{"formula": "gas-phase dissociative ionization e⁻ + Ir(dmae)2 → Ir(dmae)⁺ + dmae + 2 e⁻", "case": "dmae: 2-dimethylaminoethoxo", "xc": "r2SCAN-D4//ωB97X-D3(BJ)", "remark": "not checked against measurements", "0 K thermochemical limit for the reaction [eV]": 11.53}
{"formula": "gas-phase dipolar dissociation e⁻ + SrBr → Sr⁺ + Br⁻ + e⁻", "xc": "CCSD(T)//ωB97X-D3(BJ)", "remark": "not checked against measurements", "0 K thermochemical limit for the reaction [eV]": 5.97}